## Na3NbOF6 in P212121
r²SCAN+SOC results
band gap E$_g$ including spin-orbit coupling (r2SCAN): 5.90 eV